Simulation summary

* KBiSSe [R3m]: DSH calculated Eg^dir 2.548 eV
* AlVO₄ [F4̄3m], at 3 GPa: hybrid DFT (HSE06) calculated Eg^dir 5.380 eV
* YSeI [Pmmn], -3% biaxial strain in the (001) plane, other dimensions held: sX-LDA calculated Eg^dir 2.340 eV, elastic strain energy 20.98 meV atom⁻¹, mean in-plane stress σ∥ (positive = tensile) -3.512 GPa
* KIrS₂ [R3̄m]: LDA+SOC calculated Eg^dir 1.185 eV
* Cs₂AuCl [Cmcm], +1.2% biaxial strain in the (001) plane: PBEsol+D3(BJ) calculated Eg^dir 0.572 eV
* HfS₂ [R3̄m]: rev-vdW-DF2 calculated Eg^dir 1.953 eV
* ZnInAlS₄ [I4̄], -3% biaxial strain in the (100) plane: hybrid DFT (HSE06) calculated Eg^dir 3.218 eV, elastic strain energy 8.785 meV atom⁻¹, mean in-plane stress σ∥ (positive = tensile) -2.129 GPa
* RbN₃ [I4/mcm], on the lattice of KN3: hybrid DFT (HSE06) calculated Eg^dir 5.610 eV